Calculated properties

transition-state theory on r2SCAN+rVV10 (no better than guessing on published processes) gives the initial uptake of dicarbonyl(cyclopentadienyl)(ethyl)ruthenium with no inhibitor on clean W(110) vs. amorphous SiO2 with 4.1 OH/nm² (precursor partial pressure 10 Pa) (remark: this method missed its lab check on sticking probabilities; first steps on ideal surfaces, not a film's selectivity; one patch of a glass that a learned potential made; the slab has a lower form; this approach missed its lab check on selectivity; uptake on SiO2 is rough; uptake on W(110) may be too high) a log10 of the uptake rate on W(110) over that on SiO2 (150 °C) of 6.3, a log10 of the uptake rate on W(110) over that on SiO2 (250 °C) of 6.1 and a log10 of the uptake rate on W(110) over that on SiO2 (350 °C) of 5.9.